With r²SCAN+rVV10, we obtain for LaMnSiF in P4/nmm, No. 129 a volume of 18.0 Å³/atom. Calculations on TiV$_{2}$GeB$_{4}$ in P-6m2, No. 187 with r2SCAN meta-GGA yield a volume of 9.7 Å³/atom. With HSE06 hybrid DFT, we obtain for SrLu$_{2}$O$_{4}$ in Cmcm, No. 63 a volume of 14.2 Å³/atom. With r²SCAN+rVV10, we obtain for Bi2O2S in Pnma a volume of 17.6 Å³/atom.